compound  system  functional  remark  TS distance between the In and N atoms that become bonded [Å]  TS distance between the C and Al atoms that become bonded [Å]  d(In–C) at the TS (bond cleaved) [Å]  lower bound on the imaginary frequency of the transition state [cm-1]
clean AlN(11-20)  reaction In(CH3)3(g) → In(CH3)2* + CH3* (dissociative adsorption; In(CH3)2 goes to the N atom and CH3 to the Al atom) at two bonded surface atoms (bare Al and bare N), 1.07 nm² cell  r2SCAN+rVV10  the saddle covers only part of the step  2.20  2.59  2.23  49